First-principles data

At the r²SCAN level, TiCuZn (#187) shows a mean Bader charge (Ti) of 1.12 e, a mean Bader charge (Cu) of -0.66 e and a mean Bader charge (Zn) of -0.46 e. According to r²SCAN, Gd2MgGe2 (#127) has a bulk modulus of 75 GPa.